First-principles data

r²SCAN gives Bi3TaO7 (space group C222_1) an electron density of states mass of 0.75 m_e, an effective density of conduction states at 300 K of 1.6e+19 per cm³, a distance to the next conduction band of 0.26 eV, a hole mass of 2.5 m_e, a hole density of states mass of 5.7 m_e and an effective density of valence states at 300 K of 3.4e+20 per cm³. r²SCAN predicts that La2Zn (space group Pnma) has a nearest neighbours (La–Zn) of 3.12 Å. r²SCAN gives YNi2RhB (space group P4/mmm) a shear modulus of 34.4 GPa, a Young's modulus of 96.7 GPa, a Poisson ratio of 0.40, a density of 7.96 g/cm³, a hydrostatic bulk modulus of 169 GPa and a universal anisotropy index of 4.5. r2SCAN+rVV10 gives Rb3KNa2Br6 (space group C2/m) a formation energy of -1.89 eV per atom. r2SCAN+U gives CaBi2MnO6 (space group R3) a mean spins with what they induce (Mn) of 3 μB. r2SCAN+rVV10 gives TlGe2Se4 (space group Cm) a formation energy of -0.35 eV per atom. r²SCAN predicts that Sc4GeSiN (space group Cmcm) has a volume of 18.2 Å³ per atom. r²SCAN gives NaBaIrH6 (space group F-43m) a r2SCAN gap without the coupling of 3.57 eV. r²SCAN gives RbO2H2F (space group P-42_1m) an electron density of states mass of 1.8 m_e, an effective density of conduction states at 300 K of 6.2e+19 per cm³, a distance to the next conduction band of 0.00 eV, a hole mass of 14 m_e, a hole density of states mass of 17 m_e and an effective density of valence states at 300 K of 1.7e+21 per cm³. r²SCAN predicts that Pd6Cu5In (space group Cmmm) has a resistivity times mean free path along worst axis of 15.1 ×10⁻¹⁶ Ω m². r²SCAN gives Nb5Mn3 (space group P4/mmm) a permittivity at 633 nm (ε1) of 2.9 and a permittivity at 633 nm (ε2) of 43. r2SCAN shifted to the HSE06 gap predicts that Na4AgF5 (space group Immm) has an onset of direct absorption at 1 per μm of 5.04 eV, a computed onset above band gap of 1.37 eV, an onset of direct absorption at 10 per μm of 7.04 eV, a direct absorption at 589 nm of 0.00 per μm and an efficiency of an ideal solar cell 0.5 μm thick by direct absorption of 0.0 %. r²SCAN gives ScMnRu (space group Imma) a formation energy of -0.38 eV per atom. r2SCAN+U gives Bi2CdCoO6 (space group P1) an electron mass (at 25° from [011]) of 0.79 m_e, an electron mass (at 4° from a) of 0.83 m_e and an electron mass (at 17° from [01−1]) of 1.1 m_e. r²SCAN gives Pb3Cu3(PO4)4 (space group C2/c) a shear modulus of 31.7 GPa, a Young's modulus of 82.4 GPa, a Poisson ratio of 0.30, a density of 5.62 g/cm³, a hydrostatic bulk modulus of 66.8 GPa and a universal anisotropy index of 0.46. r2SCAN+rVV10 gives K3CuS2 (space group R-3c) a mean Bader basin volume (K) of 23.6 Å³, a mean Bader basin volume (Cu) of 25.3 Å³ and a mean Bader basin volume (S) of 40.8 Å³. r²SCAN gives Sc6CS5 (space group C2/m) a volume of 17.0 Å³ per atom. r2SCAN+rVV10 predicts that C10H8Br2N2Pb (space group C2/c) has an electron density of states mass of 2.4 m_e, an effective density of conduction states at 300 K of 9.4e+19 per cm³, a distance to the next conduction band of 0.73 eV, a hole mass of 2.9 m_e, a hole density of states mass of 2.5 m_e and an effective density of valence states at 300 K of 1e+20 per cm³. r2SCAN+rVV10 gives Re2Sb4O13 (space group P-1) a density of 6.00 g/cm³. r2SCAN+rVV10 gives C12H16Br2CuN8 (space group C2/c) a quadrupole coupling size (Br) of 33.4 MHz and a highest NQR line (Br) of 18.3 MHz. r²SCAN gives Zr3Mn2Cu (space group P4/mmm) a permittivity at 633 nm (ε1) of -2.8 and a permittivity at 633 nm (ε2) of 15. r²SCAN gives Sc6CrS8 (space group I4/mmm) a bulk modulus of 94 GPa. r²SCAN gives Ti5MoMn6 (space group Immm) a site moments (Mo) of -0.68 μB. r²SCAN predicts that MnNi2AuN (space group P4/mmm) has an absorption of a small sphere in water (400 to 700 nm) of 15 μm²/μm³ and an absorption of a small sphere in water (700 to 1350 nm) of 5.5 μm²/μm³. r²SCAN predicts that Hf2In3 (space group P4/m) has a states at the Fermi level of 0.47 per eV per atom. r²SCAN gives Cs2PbPdF6 (space group Fm-3m) a distance to the next valence band of its spin of 0.44 eV. r2SCAN+U gives LiCa3FeO6 (space group R-3c) a nearest neighbours (Fe–O) of 1.86 Å, a nearest neighbours (Li–O) of 2.16 Å and a nearest neighbours (Ca–O) of 2.35 Å. r2SCAN+rVV10 predicts that K2PdTe2 (space group Immm) has a nearest neighbours (Pd–Te) of 2.66 Å and a nearest neighbours (K–Te) of 3.50 Å. r²SCAN predicts that MgHfSb (space group P4/nmm) has an interband ε2 (3 eV) of 21 and an interband ε2 (5 eV) of 12. r²SCAN predicts that Pd2Au2Zn7 (space group C2/m) has a computed band gap of 0.00 eV. r2SCAN + spin-orbit coupling gives CuZnAuO4 (space group Imma) a valence spin splitting of 0.00 meV, a valence spin splitting coefficient α of 0.00 eV Å, a conduction spin splitting of 0.00 meV and a conduction spin splitting coefficient α of 0.00 eV Å. r²SCAN gives Cu3Al (space group I4/mmm) a volume of 12.1 Å³ per atom.